At the HISS level, a C3≡Si• dangling bond near the SiO₂/4H-SiC(112̄0) interface (0.8 Å into the 4H-SiC from interface 2, total charge +1, reaction: Si-H + H in a bond of the channel → bare Si + H2) (remark: one path at one site in one model; an end point may not be fully relaxed; a higher saddle may be missing; more than one step, with one saddle converged; the same calculation in HSE06 missed its lab check) shows a reverse activation energy of 1.21 eV.
At the optB88-vdW//rev-vdW-DF2 level, a (211)-oriented surface of copper dialuminide (CuAl₂) (space group I4/mcm) (outer planes as cut: Al/Cu/Cu/Al at depths of 0.0/0.2/1.4/1.6 Å, axes: 6.0 × 6.0 × 4.9 Å) (remark: not checked against measurements; the surface reconstructs far from this termination) shows a surface energy per unit area (at mid-range chemical potentials) of 1.58 J m-2.
At the r2SCAN+rVV10 level, monoclinic Hf₀.₅Zr₀.₅O₂ (P21/c) (clamped to the polar phase's (111) plane at -2% biaxial strain, in its own lowest orientation, one quasi-random Hf16Zr16O64 cell) (remark: not checked against measurements; the monoclinic phase is strongly distorted) shows an εr^S (static, mean) of 21.2, an out-of-plane static dielectric constant at constant strain, long axis about 55° and twofold axis about 55° off the film normal, the normal lying in its acute angle of 20.2, a mean high-frequency relative permittivity of 4.72, an ε_min^S (static, smallest principal value) of 15.6, an ε2^S (static, ε1^S ≤ ε2^S ≤ ε3^S, principal values) of 20.8 and a largest principal static dielectric constant at fixed strain of 27.1.
According to RPBE//rev-vdW-DF2, the reaction CHCHCCH* → CHCHCC* + H* on Cu(111) has an activation energy (Ea) relative to the adsorbed reactant state of 1.36 eV.